B2 RbCl (110), 13.7 Å thick film by PBEsol+D3 => E_surf 0.40 J/m^2
Mo1 P2 Zr1 (010) (Imm2), 5.1 Å thick film by DFT-PBEsol => E_surf 2.48 J/m^2
anatase-type ZrO2 (I41/amd), (110) surface, 8.5 Å film by DFT-PBEsol => E_surf 1.54 J/m^2 [experiment: ZrO2 (amorphous): mean surface energy = 0.5 J/m² (surface in air, drop solution calorimetry)]
Ge1 Hf1 O4 (100) (Cmmm), 6.5 Å thick film by DFT-PBE (remark: doubtful: it includes the strain energy of another functional's geometry) => E_surf 0.63 J/m^2
TiTaSi4 (F222), (110) surface, 8.3 Å film by SevenNet-l3i5 (machine-learned potential) => E_surf 2.29 J/m^2
PbSnSb2 (P-6m2), (11-20) surface, 7.7 Å film by MACE-MPA-0 (machine-learned potential) => E_surf 0.22 J/m^2
Pd1 Pt1 Si2 (010) (P2₁/m), 3.6 Å thick film by DFT-PBE => E_surf 1.14 J/m^2
Ni1 Pt1 Si2 (110) (P4mm), 4.6 Å thick film by DFT-PBEsol => E_surf 0.97 J/m^2
Ga3AlN4 (P3m1), (11-20) surface, 7.9 Å film by rev-vdW-DF2 (remark: doubtful: it includes the strain energy of another functional's geometry) => E_surf 2.10 J/m^2
As1 Cd1 Hg1 I1 (112̄0) (R3m), 4.4 Å thick film by MACE-MPA-0 (machine-learned potential) => E_surf 0.03 J/m^2
Sc4AlN5 (C2/m), (100) surface, 13.5 Å film by DFT-PBEsol => E_surf 3.59 J/m^2
Tl2AlInSe4 (I-42m), (100) surface, 8.0 Å film by PET-OMat-S (machine-learned potential) => E_surf 0.10 J/m^2